{"formula": "hexagonal gallium mononitride", "case": "Li-Sc pair (Li_{Ga}–Sc_{Ga}), q = -2", "xc": "r2SCAN meta-GGA", "remark": "such values missed their lab check", "initial-state N 1s binding-energy shift from the perfect crystal (one atom 1.3 Å from the defect's centre) [eV]": -2.22, "initial-state N 1s binding-energy shift from the perfect crystal (one atom 2.1 Å from the defect's centre) [eV]": -1.63, "initial-state N 1s binding-energy shift from the perfect crystal (mean over 2 atoms 2.7 Å from the defect's centre) [eV]": -1.23, "initial-state N 1s binding-energy shift from the perfect crystal (mean over 2 atoms 3.1 Å from the defect's centre) [eV]": -1.82, "initial-state N 1s binding-energy shift from the perfect crystal (one atom 3.5 Å from the defect's centre) [eV]": -1.04}
{"formula": "wurtzite AlN", "sg": "P63mc", "case": "Be on Al's site next to Ga on Al's site, charge -1", "xc": "r2SCAN meta-GGA", "remark": "such values missed their lab check", "initial-state N 1s binding-energy shift from the perfect crystal (one atom 1.1 Å from the defect's centre) [eV]": -0.66, "initial-state N 1s binding-energy shift from the perfect crystal (one atom 2.1 Å from the defect's centre) [eV]": -0.43, "initial-state N 1s binding-energy shift from the perfect crystal (mean over 2 atoms 2.4 Å from the defect's centre) [eV]": -0.91, "initial-state N 1s binding-energy shift from the perfect crystal (mean over 2 atoms 3.1 Å from the defect's centre) [eV]": -0.26, "initial-state N 1s binding-energy shift from the perfect crystal (one atom 3.2 Å from the defect's centre) [eV]": -0.95}